First-principles data

the dissociative attachment process e + NbOF$_{3}$ → O⁻ + NbF$_{3}$ in the gas phase was studied in ωB97M-V//ωB97X-D3(BJ) (remark: not checked against measurements; unsure, as CCSD(T) disagrees; a ground state's spin is unsure), where its thermodynamic threshold energy at 0 K equals 6.12 eV.